Computed values

## substitutionally Te-doped InAlP<sub>2</sub> (P-4m2, 3.12% of P sites, 6.8×10²⁰ cm⁻³), ordered alloy, periodic array of neutral dopants, at the undoped r2SCAN lattice, site symmetry mm2
DFT (r2SCAN) results
remark: not checked against measurements
interatomic distance from Te averaged over its first nearest neighbors (1NN): 2.759 Å
shortest bond length around Te: 2.684 Å
longest Te nearest-neighbor bond length: 2.834 Å
Te offset from the regular lattice position: 0.04 Å
average nearest-neighbor distance of the replaced atom in the undoped crystal: 2.463 Å